Calculated properties

LaPdGa [P31m] / PBEsol / average DOS within approximately ±0.4 eV of the Fermi level: 0.612 states/eV per atom
CuInCl4 [I-4], Al substituting for In, 12.5% Al / r²SCAN / unit-cell edge length a: 5.434 Å / unit-cell parameter c: 10.73 Å / mean dopant–neighbour distance over the 4 closest atoms: 2.156 Å / ΔV_atom/V_atom: -0.849 %
Al₅Se₈, film with its surfaces parallel to the (001) planes, approx. thickness 10 Å, Te instead of the outermost Se / LDA / electron work function: 5.55 eV
Ba₂ScAsO₆ [Fm3̄m], phosphorus atom occupying an arsenic lattice site, sublattice concentration 1/4 / r²SCAN / unit-cell edge length a: 7.967 Å / mean dopant–neighbour distance over the 6 closest atoms: 1.775 Å / ΔV_atom/V_atom: -1.417 %
Co₃NiCu₃ [I4mm], (100)-oriented surface, thickness t = 3.7 Å / EAM (force field) / surface energy σ: 2.04 J/m2
LaY₃Ag₂ [P4/mmm] / MACE-MPA-0 (machine-learned potential) / elastic tensor component C44: 29.46 GPa / Poisson's ratio (Hill): 0.265 / longitudinal acoustic velocity (polycrystalline average): 3.495 km s⁻¹ / speed of sound (shear waves, polycrystal): 1.975 km s⁻¹ / Debye temperature from elastic wave velocities: 215.8 K
NiCu₅Al₄ [Cm], (010)-oriented surface, thickness t = 8.1 Å / r²SCAN / average DOS within approximately ±0.2 eV of the Fermi level: 0.381 states/eV per atom
MgB₄ [Pnma], cadmium atom occupying a boron lattice site (4-fold site), sublattice concentration 1/32 / r²SCAN / calculated energy gap between occupied and unoccupied states: 0.000 eV